Q: What does optB88-vdW//rev-vdW-DF2 give for the reaction Mo(NH3)Br2* → Mo(HBr)(NH2)Br* on Mo/N-terminated β-Mo2N(001) (remark: the same calculation in rev-vdW-DF2 missed its lab check)?
A: The Ea from the adsorbed reactant is 1.85 eV.

Q: What does RPBE//rev-vdW-DF2 give for the reaction AlH3(N(CH3)3)* → AlH2(N(CH3)3)* + H* on Al/Ni-terminated NiAl(110) precovered with 22.4 Ni per nm² (0.94 nm² cell) (remark: a bond is so stretched that an adsorbate may be little more than its pieces; an adsorbed state may be short-lived; it may split as it lands; the top lies below the separated reactants or products)?
A: The Ea from the adsorbed reactant is -0.01 eV.

Task: estimate the optB88-vdW//rev-vdW-DF2 result for the reaction NH3* → NH2* + H* on Si-terminated ZrSi2(021) (axes c < a < b) (remark: the same calculation in rev-vdW-DF2 missed its lab check).
Answer: Ea from the adsorbed reactant 0.92 eV and transition-state energy relative to the gas-phase reactant -0.04 eV

Task: estimate the RPBE//rev-vdW-DF2 result for the reaction Ti(CH3CH(CH3)O)4(NH)* → Ti(CH3CH(CH3)O)4* + NH* on N/Ti-terminated TiN(100) (remark: the barrier may be too low, as DFT didn't follow the whole path).
Answer: Ea from the adsorbed reactant 1.66 eV

Task: estimate the r²SCAN+rVV10//rev-vdW-DF2 result for the fragmentation of adsorbed SiIOH into OH and SiI adspecies on Si-terminated Mo3Si(110) (remark: the same calculation in rev-vdW-DF2 missed its lab check).
Answer: Ea from the adsorbed reactant 0.54 eV

Q: What does rev-vdW-DF2 give for CNC(CH3)NC* → CNC(CH2)NC* + H* on Co(0001) (remark: this method missed its lab check)?
A: The Ea from the adsorbed reactant is 1.38 eV.

Task: estimate the r²SCAN+rVV10//rev-vdW-DF2 result for bromine transfer from adsorbed TiBr4 to the Si-terminated TiSi(210) surface (b < c < a setting) to form adsorbed TiBr3 (remark: the same calculation in rev-vdW-DF2 missed its lab check).
Answer: Ea from the adsorbed reactant 0.05 eV and transition-state energy relative to the gas-phase reactant -2.45 eV

Task: estimate the rev-vdW-DF2 result for H2O* dissociation to OH* + H* on O/Ru(10-15) with 13.3 O atoms/nm² (1.35 nm² cell) (remark: this method missed its lab check on clean surfaces' barriers; the layer rearranges into a higher form than its reference, and a lower one may exist; the barrier may be too high, as the path starts above the reactants' lowest state; the search may have missed a lower arrangement of the layer).
Answer: Ea from the adsorbed reactant 1.92 eV and Ea,rev (from separately adsorbed products) 0.84 eV

Task: estimate the r²SCAN+rVV10//rev-vdW-DF2 result for the reaction CH2C(C)CH2* → CH2CC* + CH2* on Al-terminated Al3Ta(110) (remark: the same calculation in rev-vdW-DF2 missed its lab check).
Answer: Ea from the adsorbed reactant 1.49 eV

Q: What does r²SCAN+rVV10//rev-vdW-DF2 give for the reaction MoH2Cp2* → MoHCp2* + H* on Si-terminated tetragonal MoSi2(112) precovered with 15.7 Si per nm² (1.65 nm² cell) (remark: the same calculation in rev-vdW-DF2 missed its lab check on clean surfaces' barriers; the surface itself rearranges; the layer rearranges into a lower form than its reference; an adsorbed state may be short-lived; the barrier may be far too high, as the path may not begin at the reactant's lowest pose; the search may have missed a lower arrangement of the layer; the layer is metastable)?
A: The Ea from the adsorbed reactant is 1.27 eV.

Q: What does RPBE//rev-vdW-DF2 give for the reaction Mo(PF2)2(PF3)* → Mo(PF2)(PF3)* + PF2* on Mo(110) (remark: a ligand is bound by another atom than usual; further bonds break past the saddle)?
A: The Ea from the adsorbed reactant is 0.60 eV.

Q: What does r²SCAN+rVV10//rev-vdW-DF2 give for CH3C(CH3)OH* → CH3C(CH2)OH* + H* on Ni(111) (remark: the same calculation in rev-vdW-DF2 missed its lab check)?
A: The Ea from the adsorbed reactant is 0.62 eV.

Task: estimate the optB88-vdW//rev-vdW-DF2 result for the reaction Al(N(CH3)2)2(MeCp)* → Al(N(CH3)2)(MeCp)* + N(CH3)2* on Al/Sc-terminated Al3Sc(111) (remark: the same calculation in rev-vdW-DF2 missed its lab check).
Answer: Ea from the adsorbed reactant 0.63 eV and transition-state energy relative to the gas-phase reactant -1.67 eV

Q: What does optB88-vdW//rev-vdW-DF2 give for the reaction Rh(acac)3* → Rh(acac)2* + acac* on Rh(111) precovered with 5.1 H per nm² (1.57 nm² cell, acac: acetylacetonate) (remark: the same calculation in rev-vdW-DF2 missed its lab check on clean surfaces' barriers; DFT didn't follow the whole path)?
A: The Ea from the adsorbed reactant is 0.94 eV.

Task: estimate the rev-vdW-DF2 result for IrCl3* → IrCl2* + Cl* on Ir(111) (remark: this method missed its lab check; it probably has a faster way to split).
Answer: Ea from the adsorbed reactant 0.32 eV and transition-state energy relative to the gas-phase reactant -4.34 eV

Task: estimate the RPBE//rev-vdW-DF2 result for CH3CH2CH2(ads) → CH3CH2CH(ads) + H(ads) on Si-terminated PtSi(011) (axes b < a < c) (remark: the barrier may be too low, as DFT didn't follow the whole path).
Answer: Ea from the adsorbed reactant 1.99 eV

Task: estimate the r²SCAN+rVV10//rev-vdW-DF2 result for the surface dissociation step CH2N* + * → HCN* + H* on Al/Ir-terminated IrAl(110) (remark: the same calculation in rev-vdW-DF2 missed its lab check).
Answer: Ea from the adsorbed reactant 1.21 eV

Q: What does RPBE//rev-vdW-DF2 give for the reaction SiCl2N(CH3)2* → SiClN(CH3)2* + Cl* on Ni/Si-terminated NiSi(111)?
A: The Ea from the adsorbed reactant is 1.04 eV.

Q: What does RPBE//rev-vdW-DF2 give for the conversion of the SiIOC(CH3)(CHC(CH3)(O)) adsorbate to acetylacetonate and SiI adspecies at the Ru/Si-terminated (110) surface of the CsCl-type phase of RuSi (acac: acetylacetonate)?
A: The Ea from the adsorbed reactant is 0.73 eV.

Task: estimate the r²SCAN+rVV10//rev-vdW-DF2 result for the reaction OH* → H* + O* on Al-terminated RuAl(100) (remark: the same calculation in rev-vdW-DF2 missed its lab check).
Answer: Ea from the adsorbed reactant 1.02 eV

Task: estimate the optB88-vdW//rev-vdW-DF2 result for the fragmentation of adsorbed CCHCHCHC into CHCHC and CHC adspecies on Al-terminated Al3Ti(110) (remark: the same calculation in rev-vdW-DF2 missed its lab check).
Answer: Ea from the adsorbed reactant 1.16 eV

Q: What does rev-vdW-DF2 give for the reaction (Cp)* → CHCHCHCHCH* on Si-terminated MnP-type RhSi(011) (axes b < a < c) (remark: this method missed its lab check)?
A: The Ea from the adsorbed reactant is 1.84 eV.

Task: estimate the rev-vdW-DF2 result for the reaction Hf(NH)I2* → Hf(NH)I* + I* on Hf/N-terminated HfN(100) (remark: this method missed its lab check; the program warned about an electronic state).
Answer: Ea from the adsorbed reactant 0.27 eV

Q: What does r²SCAN+rVV10//rev-vdW-DF2 give for the reaction AlClI* → AlI* + Cl* on Al/Co-terminated CoAl(110) (remark: the same calculation in rev-vdW-DF2 missed its lab check; a bond is so stretched that an adsorbate may be little more than its pieces; the barrier may be far too high, as the path may not begin at the reactant's lowest pose; the slab's lower magnetic state isn't used)?
A: The Ea from the adsorbed reactant is 1.08 eV.

Q: What does r²SCAN+rVV10//rev-vdW-DF2 give for the reaction BH2Br* → BHBr* + H* on W(110) (remark: the same calculation in rev-vdW-DF2 missed its lab check)?
A: The Ea from the adsorbed reactant is 0.46 eV and the transition-state energy relative to the gas-phase reactant is -2.96 eV.

Q: What does rev-vdW-DF2 give for the fragmentation of adsorbed CoH(PF3)2 into CoH(PF3) and PF3 adspecies on Si-terminated CoSi2(111) (remark: this method missed its lab check)?
A: The Ea from the adsorbed reactant is 0.65 eV.

Q: What does optB88-vdW//rev-vdW-DF2 give for SiCl2* → SiCl* + Cl* on the Si-terminated NbSi2(10-12) surface (remark: the same calculation in rev-vdW-DF2 missed its lab check)?
A: The Ea from the adsorbed reactant is 0.31 eV and the transition-state energy relative to the gas-phase reactant is -1.71 eV.

Task: estimate the optB88-vdW//rev-vdW-DF2 result for the reaction CCHC* → CHC* + C* on Si-terminated HfSi(210) (axes b < c < a) (remark: the same calculation in rev-vdW-DF2 missed its lab check).
Answer: Ea from the adsorbed reactant 1.97 eV

Task: estimate the rev-vdW-DF2 result for the reaction TaNI* → TaN* + I* on N-terminated ε-TaN(10-11) (remark: this method missed its lab check).
Answer: Ea from the adsorbed reactant 0.24 eV

Task: estimate the RPBE//rev-vdW-DF2 result for N(CH3)3 transfer from adsorbed Al(N(CH3)3) to the Cu(111) surface leaving a bare Al adatom.
Answer: Ea from the adsorbed reactant 0.84 eV

Task: estimate the rev-vdW-DF2 result for SiBr3Cl* → SiBr3* + Cl* on the Si-terminated TaSi2(10-12) surface (remark: this method missed its lab check; only an estimate, as no saddle converged).
Answer: Ea from the adsorbed reactant 0.65 eV and transition-state energy relative to the gas-phase reactant 0.14 eV